| formula | space group | method | volume per atom [Å3/atom] |
|---|---|---|---|
| Co1 Ir1 Si1 | Pnma | DFT-r2SCAN | 12.2 |
| Ni1 Pd9 Ti2 | P4/mmm | DFT-r2SCAN | 14.6 |
| Np1 S2 Th1 | R$\bar{3}$m | DFT-r2SCAN | 22.8 |
| V5W4Zn | P4/mmm | DFT-r2SCAN | 14.3 |